{"compound": "Li₂AgAu", "space_group": "Fm3̄m, No. 225", "method": "DFT-PBEsol", "mean atomic volume [A^3/atom]": 14.8}
{"compound": "fluorite-type nickel disilicide", "system": "-4.5% uniaxial strain along [001]", "method": "RPBE", "density of states within about 0.2 eV of the Fermi energy [states/eV per atom]": 0.298, "average Fermi velocity [10⁵ m/s]": 6.647, "total energy per atom referenced to zero strain [meV/atom]": 5.428, "stress along the uniaxial loading direction (positive for tension) [GPa]": -3.332}
{"compound": "TaWSe4", "space_group": "P-6m2", "method": "PBE+D3(BJ)", "ΔHf [eV/atom]": -0.68}
{"compound": "MgCoO₂", "space_group": "Pmmm, No. 47", "system": "+1% biaxial strain in the (100) plane", "method": "DFT (LDA)", "longest Mg bond length in the first coordination shell [Å]": 2.099, "εzz (z normal to the (100) plane) [%]": -0.744}